Computed values

r2SCAN+rVV10 gives LiAlTeSe (Cc) a computed band gap of 2.9 eV.